Simulation summary

| Compound | Symmetry | System | Theory | Work function [eV] |
|---|---|---|---|---|
| Rh₂Sn(210) surface | Pnma, orthorhombic | - | r2SCAN+rVV10 | 4.73 |
| Nb₅InC₂(001) surface | Immm, orthorhombic | - | DFT (r2SCAN) | 4.18 |
| HoMn6Sn6 | P6/mmm | (10-11) surface | DFT (r2SCAN) | 4.36 |
| LiNdSb₂(111) surface | P4/nmm, tetragonal | - | DFT (r2SCAN) | 3.75 |
| Rh₂Pt₅(112) surface | C2/m, monoclinic | - | DFT (r2SCAN) | 5.50 |
| YPd₄As₂(111) surface | P4₂/mnm, tetragonal | - | DFT (r2SCAN) | 4.19 |
| Ru3Rh | P63/mmc | (10-11) surface | DFT (r2SCAN) | 4.59 |
| Hf5N4 | R-3m | (10-17) surface | DFT (r2SCAN) | 2.74 |